DFT results

Q: What does HISS give for Au3Li7 (C2/m)?
A: The calculated electronic band gap is 0.00 eV.

Q: What does MS-PBEl give for CdPb3Se4 (I-42m)?
A: The volume per atom is 37.7 Å³ per atom.

Task: estimate the DFT (LDA) result for AuTlI4 (C2/m).
Answer: calculated electronic band gap 0.24 eV

Task: estimate the MS-B86bl result for LaYGeN2O2 (P3m1).
Answer: average electron effective mass 0.61 m0

Task: estimate the DFT-HSE06 result for Ti4IrAu (P4/mmm).
Answer: calculated electronic band gap 0.00 eV

Q: What does DFT (LDA) give for C4H5NO4Se (P-1)?
A: The hole effective mass (harmonic mean over directions) is 4.490 m0.

Q: What does DFT-HSE06 give for CaAgTeF (P4/nmm) (-1% uniaxial strain along [001])?
A: The average electron effective mass is 0.24 m0.

Q: What does DFT-PBEsol give for BaAu2AlGa (Pmm2) (+2.4% shear strain between [010] and [001])?
A: The density of states within about 0.2 eV of the Fermi energy is 0.578 states/eV per atom, the strain energy is 0.968 meV per atom and the shear stress τ is 0.596 GPa.